Calculated properties

At the r²SCAN+rVV10 level, Ba₃Au₄Bi₂ (C2/m, no. 12) shows a Drude plasma energy ħΩ_p of 2.85 eV, an rms Fermi velocity ⟨v_F²⟩^(1/2) of 5.38 ×10⁵ m/s, a ρ0 × λ of 35.8 ×10⁻¹⁶ Ω m², a lowest Drude plasma frequency of 0.70 eV, a largest principal plasma frequency of 3.78 eV and a resistivity scaling figure of merit ρλ for the best axis of 21.7 ×10⁻¹⁶ Ω m².
According to DFT (r2SCAN), Zr₂Ir₄P₃ (P-62m, no. 189) has a Drude plasma energy ħΩ_p of 1.12 eV, an rms Fermi velocity ⟨v_F²⟩^(1/2) of 2.15 ×10⁵ m/s, a ρ0 × λ of 90.4 ×10⁻¹⁶ Ω m², a lowest Drude plasma frequency of 0.92 eV, a largest principal plasma frequency of 1.21 eV and a resistivity scaling figure of merit ρλ for the best axis of 79.5 ×10⁻¹⁶ Ω m².
According to r²SCAN+rVV10, GeAsTe₃ (P2₁/m, no. 11) has a Drude plasma energy ħΩ_p of 2.77 eV, an rms Fermi velocity ⟨v_F²⟩^(1/2) of 4.95 ×10⁵ m/s, a ρ0 × λ of 34.2 ×10⁻¹⁶ Ω m², a lowest Drude plasma frequency of 1.77 eV, a largest principal plasma frequency of 3.73 eV and a resistivity scaling figure of merit ρλ for the best axis of 20.0 ×10⁻¹⁶ Ω m².
At the DFT (r2SCAN) level, La₂Cu₄InGe₃ (P-4m2, no. 115) shows a Drude plasma energy ħΩ_p of 4.51 eV, an rms Fermi velocity ⟨v_F²⟩^(1/2) of 6.40 ×10⁵ m/s, a ρ0 × λ of 16.3 ×10⁻¹⁶ Ω m², a lowest Drude plasma frequency of 3.39 eV, a largest principal plasma frequency of 4.98 eV and a resistivity scaling figure of merit ρλ for the best axis of 13.6 ×10⁻¹⁶ Ω m².
According to DFT (r2SCAN), CaPdAl₃ (Pnma, no. 62) has a Drude plasma energy ħΩ_p of 3.72 eV, an rms Fermi velocity ⟨v_F²⟩^(1/2) of 5.90 ×10⁵ m/s, a ρ0 × λ of 22.4 ×10⁻¹⁶ Ω m², a lowest Drude plasma frequency of 2.69 eV, a largest principal plasma frequency of 4.91 eV and a resistivity scaling figure of merit ρλ for the best axis of 13.6 ×10⁻¹⁶ Ω m².
According to DFT (r2SCAN), Sc₅Pt₄Ge₆ (Immm, no. 71) has a Drude plasma energy ħΩ_p of 2.19 eV, an rms Fermi velocity ⟨v_F²⟩^(1/2) of 3.46 ×10⁵ m/s, a ρ0 × λ of 40.0 ×10⁻¹⁶ Ω m², a lowest Drude plasma frequency of 1.60 eV, a largest principal plasma frequency of 2.82 eV and a resistivity scaling figure of merit ρλ for the best axis of 28.2 ×10⁻¹⁶ Ω m².
At the DFT (r2SCAN) level, Sc₄Bi₂O (I4/mmm, no. 139) shows a Drude plasma energy ħΩ_p of 2.39 eV, an rms Fermi velocity ⟨v_F²⟩^(1/2) of 2.91 ×10⁵ m/s, a ρ0 × λ of 26.7 ×10⁻¹⁶ Ω m², a lowest Drude plasma frequency of 1.66 eV, a largest principal plasma frequency of 2.68 eV and a resistivity scaling figure of merit ρλ for the best axis of 21.7 ×10⁻¹⁶ Ω m².
At the DFT (r2SCAN) level, V₄C₂AsS (P-6m2, no. 187) shows a Drude plasma energy ħΩ_p of 3.88 eV, an rms Fermi velocity ⟨v_F²⟩^(1/2) of 3.46 ×10⁵ m/s, a ρ0 × λ of 12.1 ×10⁻¹⁶ Ω m², a lowest Drude plasma frequency of 3.57 eV, a largest principal plasma frequency of 4.03 eV and a resistivity scaling figure of merit ρλ for the best axis of 10.9 ×10⁻¹⁶ Ω m².
At the DFT (r2SCAN) level, TaVCoPt (Pmmm, no. 47) shows a Drude plasma energy ħΩ_p of 3.93 eV, an rms Fermi velocity ⟨v_F²⟩^(1/2) of 3.99 ×10⁵ m/s, a ρ0 × λ of 13.7 ×10⁻¹⁶ Ω m², a lowest Drude plasma frequency of 3.61 eV, a largest principal plasma frequency of 4.23 eV and a resistivity scaling figure of merit ρλ for the best axis of 11.1 ×10⁻¹⁶ Ω m².
According to DFT (r2SCAN), RuPtZnAl (F-43m, no. 216) has a Drude plasma energy ħΩ_p of 6.15 eV, an rms Fermi velocity ⟨v_F²⟩^(1/2) of 8.50 ×10⁵ m/s and a ρ0 × λ of 11.1 ×10⁻¹⁶ Ω m².
According to r²SCAN+U, Cs₄Ag₃NpBr₁₂ (Im-3m, no. 229) has a Drude plasma energy ħΩ_p of 1.32 eV, an rms Fermi velocity ⟨v_F²⟩^(1/2) of 3.54 ×10⁵ m/s, a ρ0 × λ of 102 ×10⁻¹⁶ Ω m² and a current spin polarisation P of 4 %.
At the DFT (r2SCAN) level, ZrAgGaAl (Pmmm, no. 47) shows a Drude plasma energy ħΩ_p of 4.83 eV, an rms Fermi velocity ⟨v_F²⟩^(1/2) of 6.86 ×10⁵ m/s, a ρ0 × λ of 15.6 ×10⁻¹⁶ Ω m², a lowest Drude plasma frequency of 4.26 eV, a largest principal plasma frequency of 5.59 eV and a resistivity scaling figure of merit ρλ for the best axis of 11.2 ×10⁻¹⁶ Ω m².
According to DFT (r2SCAN), La3Mg3Ru2 (C2/m) has a Drude plasma energy ħΩ_p of 3.03 eV, an rms Fermi velocity ⟨v_F²⟩^(1/2) of 3.28 ×10⁵ m/s, a ρ0 × λ of 19.7 ×10⁻¹⁶ Ω m², a lowest Drude plasma frequency of 2.43 eV, a largest principal plasma frequency of 3.48 eV and a resistivity scaling figure of merit ρλ for the best axis of 15.6 ×10⁻¹⁶ Ω m².
At the DFT (r2SCAN) level, MgCoNiAl (F-43m, no. 216) shows a Drude plasma energy ħΩ_p of 4.41 eV, an rms Fermi velocity ⟨v_F²⟩^(1/2) of 5.75 ×10⁵ m/s and a ρ0 × λ of 15.1 ×10⁻¹⁶ Ω m².
At the r²SCAN+rVV10 level, Mg₂Sn₂Bi (P2₁/m, no. 11) shows a Drude plasma energy ħΩ_p of 7.05 eV, an rms Fermi velocity ⟨v_F²⟩^(1/2) of 11.5 ×10⁵ m/s, a ρ0 × λ of 12.1 ×10⁻¹⁶ Ω m², a lowest Drude plasma frequency of 5.49 eV, a largest principal plasma frequency of 8.34 eV and a resistivity scaling figure of merit ρλ for the best axis of 9.36 ×10⁻¹⁶ Ω m².
At the DFT (r2SCAN) level, U₂Ti₃Si₄ (P2₁/c, no. 14) shows a Drude plasma energy ħΩ_p of 1.52 eV, an rms Fermi velocity ⟨v_F²⟩^(1/2) of 1.40 ×10⁵ m/s, a ρ0 × λ of 32.2 ×10⁻¹⁶ Ω m², a lowest Drude plasma frequency of 1.33 eV, a largest principal plasma frequency of 1.67 eV and a resistivity scaling figure of merit ρλ for the best axis of 28.6 ×10⁻¹⁶ Ω m².
According to r²SCAN+rVV10, TaV₂Te₆ (C2/m, no. 12) has a Drude plasma energy ħΩ_p of 1.70 eV, an rms Fermi velocity ⟨v_F²⟩^(1/2) of 3.52 ×10⁵ m/s, a ρ0 × λ of 69.8 ×10⁻¹⁶ Ω m², a lowest Drude plasma frequency of 0.38 eV, a largest principal plasma frequency of 2.25 eV and a resistivity scaling figure of merit ρλ for the best axis of 37.6 ×10⁻¹⁶ Ω m².
At the DFT (r2SCAN) level, TaPd₅As (P4/mmm, no. 123) shows a Drude plasma energy ħΩ_p of 2.71 eV, an rms Fermi velocity ⟨v_F²⟩^(1/2) of 2.87 ×10⁵ m/s, a ρ0 × λ of 21.0 ×10⁻¹⁶ Ω m², a lowest Drude plasma frequency of 2.65 eV, a largest principal plasma frequency of 2.83 eV and a resistivity scaling figure of merit ρλ for the best axis of 20.8 ×10⁻¹⁶ Ω m².
According to DFT (r2SCAN), Y₃Ag₃Al₈ (Immm, no. 71) has a Drude plasma energy ħΩ_p of 2.52 eV, an rms Fermi velocity ⟨v_F²⟩^(1/2) of 4.04 ×10⁵ m/s, a ρ0 × λ of 36.6 ×10⁻¹⁶ Ω m², a lowest Drude plasma frequency of 2.14 eV, a largest principal plasma frequency of 2.77 eV and a resistivity scaling figure of merit ρλ for the best axis of 32.7 ×10⁻¹⁶ Ω m².
At the DFT (r2SCAN) level, La₂Rh₇P₄ (Pmn2₁, no. 31) shows a Drude plasma energy ħΩ_p of 2.13 eV, an rms Fermi velocity ⟨v_F²⟩^(1/2) of 2.42 ×10⁵ m/s, a ρ0 × λ of 28.8 ×10⁻¹⁶ Ω m², a lowest Drude plasma frequency of 1.12 eV, a largest principal plasma frequency of 2.60 eV and a resistivity scaling figure of merit ρλ for the best axis of 18.9 ×10⁻¹⁶ Ω m².
According to DFT (r2SCAN), La₂MnNiSi₄ (Amm2, no. 38) has a Drude plasma energy ħΩ_p of 1.72 eV, an rms Fermi velocity ⟨v_F²⟩^(1/2) of 2.33 ×10⁵ m/s, a ρ0 × λ of 43.9 ×10⁻¹⁶ Ω m², a lowest Drude plasma frequency of 1.47 eV, a largest principal plasma frequency of 2.09 eV and a resistivity scaling figure of merit ρλ for the best axis of 36.3 ×10⁻¹⁶ Ω m².
According to DFT (r2SCAN), SrPd₂Sb (Pnma, no. 62) has a Drude plasma energy ħΩ_p of 2.53 eV, an rms Fermi velocity ⟨v_F²⟩^(1/2) of 4.09 ×10⁵ m/s, a ρ0 × λ of 34.1 ×10⁻¹⁶ Ω m², a lowest Drude plasma frequency of 2.07 eV, a largest principal plasma frequency of 3.12 eV and a resistivity scaling figure of merit ρλ for the best axis of 24.6 ×10⁻¹⁶ Ω m².
According to DFT (r2SCAN), HfZrSnN (P-6m2, no. 187) has a Drude plasma energy ħΩ_p of 5.44 eV, an rms Fermi velocity ⟨v_F²⟩^(1/2) of 6.75 ×10⁵ m/s, a ρ0 × λ of 12.2 ×10⁻¹⁶ Ω m², a lowest Drude plasma frequency of 3.12 eV, a largest principal plasma frequency of 6.28 eV and a resistivity scaling figure of merit ρλ for the best axis of 9.34 ×10⁻¹⁶ Ω m².
According to DFT (r2SCAN), Ta₄NbMo (C2/m, no. 12) has a Drude plasma energy ħΩ_p of 6.79 eV, an rms Fermi velocity ⟨v_F²⟩^(1/2) of 5.39 ×10⁵ m/s, a ρ0 × λ of 6.03 ×10⁻¹⁶ Ω m², a lowest Drude plasma frequency of 5.14 eV, a largest principal plasma frequency of 7.64 eV and a resistivity scaling figure of merit ρλ for the best axis of 4.63 ×10⁻¹⁶ Ω m².
At the r²SCAN+U level, Sr₄NiRh₃O₁₂ (Im-3m, no. 229) shows a Drude plasma energy ħΩ_p of 2.52 eV, an rms Fermi velocity ⟨v_F²⟩^(1/2) of 3.29 ×10⁵ m/s, a ρ0 × λ of 32.3 ×10⁻¹⁶ Ω m² and a current spin polarisation P of 45 %.
According to DFT (r2SCAN), Sc3Pd12Sb (P4/mmm) has a Drude plasma energy ħΩ_p of 3.12 eV, an rms Fermi velocity ⟨v_F²⟩^(1/2) of 3.98 ×10⁵ m/s, a ρ0 × λ of 23.5 ×10⁻¹⁶ Ω m², a lowest Drude plasma frequency of 2.55 eV, a largest principal plasma frequency of 3.37 eV and a resistivity scaling figure of merit ρλ for the best axis of 21.1 ×10⁻¹⁶ Ω m².
At the DFT (r2SCAN) level, CaYRu₂Si₂ (P4mm, no. 99) shows a Drude plasma energy ħΩ_p of 2.84 eV, an rms Fermi velocity ⟨v_F²⟩^(1/2) of 3.39 ×10⁵ m/s, a ρ0 × λ of 21.5 ×10⁻¹⁶ Ω m², a lowest Drude plasma frequency of 2.17 eV, a largest principal plasma frequency of 3.12 eV and a resistivity scaling figure of merit ρλ for the best axis of 18.4 ×10⁻¹⁶ Ω m².
According to DFT (r2SCAN), MgIr₂In₂ (Immm, no. 71) has a Drude plasma energy ħΩ_p of 5.15 eV, an rms Fermi velocity ⟨v_F²⟩^(1/2) of 7.64 ×10⁵ m/s, a ρ0 × λ of 14.7 ×10⁻¹⁶ Ω m², a lowest Drude plasma frequency of 3.85 eV, a largest principal plasma frequency of 5.77 eV and a resistivity scaling figure of merit ρλ for the best axis of 12.3 ×10⁻¹⁶ Ω m².
According to DFT (r2SCAN), TaPt3Cu (C2/c) has a Drude plasma energy ħΩ_p of 3.54 eV, an rms Fermi velocity ⟨v_F²⟩^(1/2) of 3.98 ×10⁵ m/s, a ρ0 × λ of 16.9 ×10⁻¹⁶ Ω m², a lowest Drude plasma frequency of 2.76 eV, a largest principal plasma frequency of 3.94 eV and a resistivity scaling figure of merit ρλ for the best axis of 13.8 ×10⁻¹⁶ Ω m².
At the DFT (r2SCAN) level, SrMgAl₂Sn (Imm2, no. 44) shows a Drude plasma energy ħΩ_p of 3.05 eV, an rms Fermi velocity ⟨v_F²⟩^(1/2) of 5.50 ×10⁵ m/s, a ρ0 × λ of 31.2 ×10⁻¹⁶ Ω m², a lowest Drude plasma frequency of 2.58 eV, a largest principal plasma frequency of 3.48 eV and a resistivity scaling figure of merit ρλ for the best axis of 26.0 ×10⁻¹⁶ Ω m².
According to DFT (r2SCAN), Ba₂Pd₅Ga₄ (Fmmm, no. 69) has a Drude plasma energy ħΩ_p of 2.51 eV, an rms Fermi velocity ⟨v_F²⟩^(1/2) of 3.14 ×10⁵ m/s, a ρ0 × λ of 27.2 ×10⁻¹⁶ Ω m², a lowest Drude plasma frequency of 2.21 eV, a largest principal plasma frequency of 2.93 eV and a resistivity scaling figure of merit ρλ for the best axis of 20.9 ×10⁻¹⁶ Ω m².
At the DFT (r2SCAN) level, Nb₃AuC (Cmcm, no. 63) shows a Drude plasma energy ħΩ_p of 2.93 eV, an rms Fermi velocity ⟨v_F²⟩^(1/2) of 2.70 ×10⁵ m/s, a ρ0 × λ of 16.8 ×10⁻¹⁶ Ω m², a lowest Drude plasma frequency of 2.13 eV, a largest principal plasma frequency of 3.77 eV and a resistivity scaling figure of merit ρλ for the best axis of 11.0 ×10⁻¹⁶ Ω m².